We ran r2SCAN and HSE06 on Ru₂BaXe₅F₂₂ (space group No. 69) and found that its highest polar longitudinal frequency is 691 cm-1.